Simulation summary

Crystal, Symmetry, System, Method, Remark, Density of states within about 0.4 eV of the Fermi energy [states/eV per atom]
ordered W0.8Mo0.2N, "P-6m2, hexagonal", "neutral missing W atom (VW) (site 1 of 2), 40 atoms/cell", DFT (r2SCAN), -, 0.384
ZrMoSe4, P-6m2, "Te substituting for Se (next to 3 Zr), 1 in 16", GFN1-xTB (tight binding), doubtful: it relaxed to a cell whose proportions differ from the given one's by over 8%, 0.446
Sr2TiNbO6, I4/m, -, BLYP, -, 0.215
half-Heusler CuMgSn, -, "Li on the Mg site (LiMg), 1 in every 8 substituted", LAK, -, 0.333
211 MAX phase AlCNb2, -, -, DFT (r2SCAN), -, 0.343
ordered Sn0.375Si0.625, "P3m1, trigonal", -, DFT-PBE, doubtful, 0.168
NiAl3, P-6m2, "Cu substituting for Ni, 25% Cu", DFT-PBEsol, -, 0.420
MoReS8W2, -, "neutral missing S atom (VS) (next to 1 Mo, 1 Re and 1 W) in a sheet, 36 atoms/cell", DFT-PBEsol, -, 0.224